According to HSE, a C-for-O substitution in La2O2(SO4) (lanthanum oxysulfate) (C2/c) (Wyckoff position 8f (0.09, 0.37, 0.79)) (remark: further charges may be stable) has a transition level ε(+4/+2) measured from the VBM of 2.11 eV, a transition level ε(+4/+2) measured down from the CBM of 4.69 eV, a transition level ε(+2/−1) measured from the VBM of 3.30 eV, a transition level ε(+2/−1) measured down from the CBM of 3.49 eV, a transition level ε(−1/−2) measured from the VBM of 3.60 eV and a transition level ε(−1/−2) measured down from the CBM of 3.19 eV.